First-principles data

Compound  Theory  Remark  Result
surface reaction CH₃OH(ads) + Cl(ads) → CH₃O(ads) + HCl(ads) on Ru(0001)  harmonic transition-state theory on RPBE//rev-vdW-DF2  only an estimate, as no saddle converged  base-10 logarithm of the per-site forward rate constant in s⁻¹ at 200 °C and unit coverages -1.6; base-10 logarithm of the per-site forward rate constant in s⁻¹ at 300 °C and unit coverages 1.1; base-10 logarithm of the per-site forward rate constant in s⁻¹ at 400 °C and unit coverages 3.0; 300 °C reverse rate constant per site at unit coverages, log10(k/s⁻¹) 11.0
splitting of Ir(CH₂CHCH₂)(CO)₂* into co-products Ir(CH₂CHCH₂)(CO)* and CO* on the (111) face of iridium  harmonic transition-state theory on optB88-vdW//rev-vdW-DF2  the same calculation in rev-vdW-DF2 missed its lab check on barriers  log10 of the forward rate constant in s⁻¹ at 200 °C 10.5; log10 of the forward rate constant in s⁻¹ at 300 °C 11.0; log10 of the forward rate constant in s⁻¹ at 400 °C 11.3; 300 °C reverse rate constant per site at unit coverages, log10(k/s⁻¹) 7.6
surface reaction (CH₃)₃CNH₂(ads) + O(ads) → CH₃C(CH₂)(CH₃)NH₂(ads) + OH(ads) on Mo(110)  harmonic transition-state theory on optB88-vdW//rev-vdW-DF2  the same calculation in rev-vdW-DF2 missed its lab check on barriers  base-10 logarithm of the per-site forward rate constant in s⁻¹ at 200 °C and unit coverages -3.3; base-10 logarithm of the per-site forward rate constant in s⁻¹ at 300 °C and unit coverages -0.7; base-10 logarithm of the per-site forward rate constant in s⁻¹ at 400 °C and unit coverages 1.2; 300 °C reverse rate constant per site at unit coverages, log10(k/s⁻¹) 5.5
cyclo[CH₂CH₂CH₂CH₂CH₂CH₂CHCH]* → cyclo[CH₂CH₂CH₂CHCH₂CH₂CHCH]* + H* on Rh(111)  harmonic transition-state theory on r2SCAN+rVV10//rev-vdW-DF2  the same calculation in rev-vdW-DF2 missed its lab check on barriers; the slab's lower magnetic state isn't used  log10 of the forward rate constant in s⁻¹ at 200 °C 5.8; log10 of the forward rate constant in s⁻¹ at 300 °C 6.9; log10 of the forward rate constant in s⁻¹ at 400 °C 7.7; 300 °C reverse rate constant per site at unit coverages, log10(k/s⁻¹) 6.9; base-10 logarithm of the reactive sticking coefficient at 300 °C 0.0